{"compound": "MnCo2Al3", "space_group": "P4/mmm", "method": "PBEsol+SOC", "net spin moment [Bohr magnetons per atom]": 0.30}
{"compound": "orthorhombic CrWN2", "space_group": "Pmm2", "system": "(001) plane strained biaxially by -0.8%", "method": "PBEsol", "average volume per atom [Å³ per atom]": 8.9}